Calculated properties

We ran r2SCAN on scandium substituting for aluminum at the Σ3 (112)[1-10] symmetric tilt grain boundary in L1_2 Al₃Sc (substituting for Al 2.4 Å from the boundary plane, one antisite atom per 1.64 nm²) (remark: not checked against measurements) and found that its solute segregation energy, referenced to a substitutional site in bulk Al₃Sc (negative values favour segregation) is -0.41 eV.